Simulation summary

When the (010) face of MoHfSi [Pnma] (3.5 Å slab) is calculated with DFT (PBEsol), the E_vac − E_F is 3.99 eV. When CdZrNi2In [Cmmm] is calculated with DFT (PBE) (remark: doubtful: it includes the strain energy of another functional's geometry), the formation energy from the elements is -0.20 eV/atom. When Ga9Nb2Zr [C2/m] is calculated with DFT (PBEsol), the avg. distance from Nb to its 12 NNs is 2.833 angstrom. We ran DFT (PBEsol) on a (100)-oriented slab of NbTiO4 (film thickness ca. 10 Å, Miller indices {110} referred to the underlying tetragonal lattice) and found that its cell parameter a is 2.956 angstrom, its lattice constant b is 6.755 angstrom, its nearest-neighbor distance averaged over all atoms is 1.914 angstrom and its geometric thickness (center to center of the outermost atoms) is 9.116 angstrom.